With rev-vdW-DF2//r2SCAN+rVV10, we obtain for the etch step *Al + *OH + HF(g) + HF(g) → *Al-F + HF(g) + H2O(g) (HF turning OH into H2O, with a second HF as the proton's relay) on AlN(0001), with OH on three in four of the top Al atoms and H2O on the rest (1.00 nm² cell) (remark: not checked against measurements; a higher saddle may lie on the way; other bonds change too; the polar slab has an unscreened field; the saddle covers only a later part of the step; the surface is metastable, as it has a lower form) an energy barrier from the adsorbed reactants to the transition state of 0.73 eV, a barrier height relative to the separated reactants of -0.86 eV and an overall barrier height (greatest energy of any state above any preceding one, desorption steps included) of 1.21 eV. With RPBE//r2SCAN+rVV10, we obtain for the reaction SiH3Cl(g) → SiH3* + Cl* (dissociative adsorption) at two neighbouring top atoms (bare Si and bare Si) on otherwise H-covered Si(111) (1.15 nm² cell) (remark: r2SCAN+rVV10 missed its lab check on barriers) an activation barrier from the adsorbed state of 0.16 eV, a transition state energy with respect to the isolated reactants of 0.32 eV, an activation energy of the reverse reaction of 2.32 eV and an overall energy barrier (largest rise from any state to a later one) of 0.32 eV. Calculations on the reaction Hf(NEtMe)4 → C12H31HfN4* + H* (by C-H scission; Hf(NEtMe)4 = tetrakis(ethylmethylamido)hafnium) on clean Pt(111) (surface cell area 1.07 nm²) with optB88-vdW//r2SCAN+rVV10 (remark: r2SCAN+rVV10 missed its lab check on barriers; crowded by its periodic images; its electronic state is in doubt) yield an Ea from the adsorbed state of 0.79 eV and a TS energy relative to separated reactants of -2.86 eV. Calculations on the etch step NF3(g) → F (on 1 Ge) + NF2 (near the surface, with no covalent bond to it) (NF3 breaking its N-F bond) on bare Ge(111), with adatoms and rest atoms (2×2) (1.66 nm² cell) with r2SCAN+rVV10 (remark: not checked against measurements; the path was followed in a higher electronic state) yield an intrinsic activation energy (relative to the adsorbed reactant) of 0.37 eV, a TS energy relative to separated reactants of 0.14 eV, an activation energy of the reverse reaction of 2.18 eV and an overall barrier (largest rise from any state to a later one) of 0.37 eV. With HSE06-D3(BJ)//r2SCAN+rVV10, we obtain for the etch step (*O)3SiF + HF(g) → (*O)2SiF2 + *OH (HF breaking the Si-O back bond, with a neighbouring group of the surface as the proton's relay) on amorphous SiO2 with 1.4 free OH per nm² (at the Si that starts bonded to F at 1.58, O at 1.62, O at 1.64 and O at 1.66 Å, whose 1.62 Å bond breaks, 1.45 nm² cell) (remark: r2SCAN+rVV10 missed its lab check on barriers; one patch of a glass that a learned potential made; one site of one small amorphous model; the surface is metastable, as it has a lower form) an energy barrier from the adsorbed reactants to the transition state of 1.66 eV, a barrier height relative to the separated reactants of 1.27 eV and a reverse barrier height of 2.41 eV. Calculations on the reaction C4H12NSi* + H2O → C4H13NOSi + H* at a full inhibitor layer of bis(dimethylamino)dimethylsilane (bound by SiMe2(NMe2)2 + H* → SiC4H12N* + C2H7N; 2.0 per nm²) on β-Si3N4(0001) with 6.0 OH and 6.0 NH per nm² (1.50 nm² cell) with ωB97M-V//r2SCAN+rVV10 (remark: r2SCAN+rVV10 missed its lab check on layers' densities and losses; the slab has a lower form) yield an Ea from the adsorbed state of 1.52 eV, a TS energy relative to separated reactants of 1.22 eV, a final-state energy with products adsorbed, relative to reactants at infinite separation of -0.21 eV, a reaction energy including product desorption, relative to the separated reactants of 0.81 eV and a ΔE_des (gaseous product) of 1.03 eV. Calculations on the reaction Ge-H* + SiH3Me → Ge-SiH2Me* + H2 (SiH3Me = methylsilane) on Si₀.₅Ge₀.₅(100)-(2×1) with the dangling bond of each dimer atom saturated by one H (surface cell area 1.22 nm²) with optB88-vdW//r2SCAN+rVV10 (remark: r2SCAN+rVV10 missed its lab check on barriers; one random arrangement of the alloy) yield an Ea from the adsorbed state of 1.79 eV and a TS energy relative to separated reactants of 1.45 eV. Calculations on the reaction Si-N + HCl → Si-Cl + H-N of one molecule with one Si-N bond in Si₃₆N₂₂C₂₈H₅₄ model of a-SiCN:H at 39 at% H (N bound to 3 Si is displaced from Si with 3 N and 1 C ligands, at a single representative 1.77 Å bond forming Si–N–Si angles of 118° and 122°) with r2SCAN+rVV10 (remark: barely checked against measurements; the glass is a bond-switching model; probably about 0.2 eV too low, to judge by coupled cluster on molecules; the highest of 2 saddles; the molecule is no longer intact at the start) yield an ETS − E(lowest state of the molecule beside the bond) of 0.81 eV. With RPBE//r2SCAN+rVV10, we obtain for the reaction SiMe3(NEt2) → C7H18NSi* + H* (by C-H scission; SiMe3(NEt2) = (diethylamino)trimethylsilane) on clean Mo(110) (surface cell area 1.12 nm²) (remark: r2SCAN+rVV10 missed its lab check on barriers) an Ea from the adsorbed state of 0.52 eV and a TS energy relative to separated reactants of 1.46 eV. With rev-vdW-DF2//r2SCAN+rVV10, we obtain for the reaction O-H* + AlCl3 → O-AlCl2* + HCl (first ligand exchange) on amorphous HfO₂ surface bearing 6.7 OH groups per nm² (1.19 nm² supercell) (remark: r2SCAN+rVV10 missed its lab check on barriers; a higher saddle may lie on the way; a more strongly bound state lies off this path; one patch of a glass that a learned potential made) an activation barrier from the adsorbed state of 0.84 eV and an overall kinetic barrier for reaction and desorption (largest cumulative climb between any state and a later one) of 0.97 eV. With optB88-vdW//r2SCAN+rVV10, we obtain for the reaction [C6H5N]H* + RuO4 → [C6H5N]ORuO2(OH)* at a full inhibitor layer of aniline (bound by aniline → C6H6N* + ½ H2; 5.4 per nm²), less one molecule per cell, on clean Cu(111) (surface cell area 1.48 nm²) (remark: not checked against measurements; the adsorbed precursor is ionized, so this holds only at about one per cell) an Ea from the adsorbed state of 0.91 eV. Calculations on the reaction C (second layer) + Si (top layer) → C (top layer) + Si (second layer) (direct exchange between the top two layers; the two bonded atoms swap places directly, with no adatom or vacancy to help) on (2×1) phase of Cl-covered Si(001) (2.36 nm² supercell) with r2SCAN+rVV10 (remark: not checked against measurements) yield an activation energy of 3.16 eV and a reverse barrier from an intermediate of 1.92 eV. Calculations on the reaction [C4H10O3P]* + Ru(PhEt)(Et-chd) → [C4H10O3P]Ru(PhEt)* + Et-chd (Ru(PhEt)(Et-chd) = (1-ethyl-1,4-cyclohexadiene)(ethylbenzene)ruthenium) at a full inhibitor layer of butylphosphonic acid (bound by BuPO3H2 → PC4H10O3* + ½ H2; 5.6 per nm²), less one molecule per cell, on clean (100)-oriented TiN surface (surface cell area 1.78 nm²) with rev-vdW-DF2//r2SCAN+rVV10 (remark: not checked against measurements; from a constrained structure, not a true saddle; its electronic state is in doubt) yield an Ea from the adsorbed state of 6.08 eV. Calculations on the ligand transfer F* + Zn(CH3)2 → CH3* + ZnF(CH3), which hands CH3 to a top Zn atom (originally bonded to 4 F and 1 O) on fluorinated wurtzite ZnO(10-10), with 11.9 F per nm² (1.34 nm² cell) with rev-vdW-DF2//r2SCAN+rVV10 (remark: r2SCAN+rVV10 missed its lab check on barriers; other bonds change too; the surface is metastable, as it has a lower form) yield a ΔE‡ from an intermediate of 0.46 eV, a TS energy relative to separated reactants of -0.12 eV, a reverse barrier from an intermediate of 0.78 eV and an overall barrier height with desorption, max(Ej − Ei) for state j after state i of 1.27 eV. With HSE06-D3(BJ)//r2SCAN+rVV10, we obtain for the reaction H2(g) + CH3* → H* + CH4(g) (exchange with a surface group; the molecule's H atom bonds to the surface group's C atom, and the rest of the molecule stays on the surface) at a surface Ga atom on GaN(0001) with H background coverage around the reaction site (0.75 ML H coverage, H on an adjacent Ga, 1.05 nm² surface cell) (remark: not checked against measurements) an activation barrier from the adsorbed state of 0.91 eV, a transition state energy with respect to the isolated reactants of 0.67 eV, an activation energy of the reverse reaction starting from the adsorbed products of 1.17 eV and an overall kinetic barrier for reaction and desorption (largest cumulative climb between any state and a later one) of 0.91 eV. Calculations on the reaction C6H6N* + H2 → aniline + H* at a full inhibitor layer of aniline (bound by aniline + OH* → C6H6N* + H2O; 3.6 per nm²) on w-CoO(0001) with a bridging OH density of 5.7 × 10¹⁴ cm⁻² (Co native oxide model) (surface cell area 1.40 nm²) with r2SCAN+rVV10 (remark: this method missed its lab check on layers' densities and losses; includes a rearrangement of the surface; the reference surface relaxed to a lower form; the surface rearranged as it relaxed) yield an Ea from the adsorbed state of 0.48 eV. Calculations on the reaction O-H* + PH2(tBu) → O-PH2* + isobutane (PH2(tBu) = (tert-butyl)phosphine) on a-Al₂O₃ with an OH site density of 7.2 sites/nm² (surface cell area 1.11 nm²) with optB88-vdW//r2SCAN+rVV10 (remark: r2SCAN+rVV10 missed its lab check on barriers; one patch of a glass that a learned potential made; other bonds change too; the slab has a lower form) yield an Ea from the adsorbed state of 2.83 eV and a TS energy relative to separated reactants of 1.81 eV. Calculations on the reaction HfCp(NMe2)3 → Hf(C5H5)(NMe2)2* + NMe2* (HfCp(NMe2)3 = (cyclopentadienyl)tris(dimethylamido)hafnium) on model native oxide of W: a-WO₃, 4.1 OH nm⁻² (surface cell area 1.46 nm²) with rev-vdW-DF2//r2SCAN+rVV10 (remark: r2SCAN+rVV10 missed its lab check on barriers; one patch of a glass that a learned potential made) yield an Ea from the adsorbed state of 0.19 eV and a TS energy relative to separated reactants of -1.27 eV. With r2SCAN+rVV10, we obtain for the reaction Si(OH)(OtBu)3 → C12H27O4Si* + H* (by O-H scission; Si(OH)(OtBu)3 = tris(tert-butoxy)(hydroxy)silane) on bare Ru(0001) (1.01 nm² cell) (remark: this method missed its lab check on barriers; crowded by its periodic images) an Ea from the adsorbed state of 0.45 eV and a TS energy relative to separated reactants of -1.32 eV. With RPBE//r2SCAN+rVV10, we obtain for the reaction MoO2Cl2 → MoO2Cl* + Cl* on clean CoSi₂(111) surface with Si-Co-Si trilayer termination (surface cell area 1.10 nm²) (remark: r2SCAN+rVV10 missed its lab check on barriers; a higher saddle may lie on the way; other bonds change too; the adsorbed molecule has a nearly broken bond) an Ea from the adsorbed state of 0.19 eV.